Simulation summary

Crystal & Symmetry & Case & Functional & Remark & Axial hyperfine parameter b of ⁹¹Zr (defined by A∥ = a + 2b) [MHz] \\
\hline
monoclinic zirconium dioxide & P2₁/c & F–F defect pair (F_O–F_O), charge +1, spin 1/2, on the O site with 3 Zr at a mean 2.09 Å and the O site with 3 Zr at a mean 2.09 Å, about C1 symmetry, nucleus: Zr with 7 O at 2.07 to 2.27 Å, 3.28 Å from the atom with the most spin & DD-PBE0 on HSE06 geometries & hardly checked against measurements for such a metal; the orbital term is left out, and may be large; the isotropic part lacks core polarization & -4.51 \\